At the r2SCAN meta-GGA level, an In atom (bonded to 4 O; to 5 O without the defect; 2.67 Å from the defect) at an O vacancy (charge +2; the missing O was bonded to 2 In and 2 Ga; nearest metals Ga at 2.2 Å, In at 2.3 Å, Ga at 2.3 Å, In at 2.7 Å and Zn at 3.0 Å) in non-crystalline InGaZnO4 (remark: not checked against measurements; a learned potential made the glass; includes a lasting rearrangement of the glass; without the cell's charged background, about 0.2 eV higher per unit of positive charge; with the core hole its sign may differ) shows an initial-state ΔBE(In 1s) vs. the In mean in the defect-free film of -0.11 eV and an initial-state chemical shift of the In 1s XPS binding energy from the same atom's defect-free value of 0.05 eV.